First-principles data

single He atom inserted into amorphous MoN, mean across models, saddle point controlling the easiest unbounded migration path by r²SCAN (remark: a learned potential made the glass) → nearest-neighbour distance of He 1.83 Å, coordination number of He 5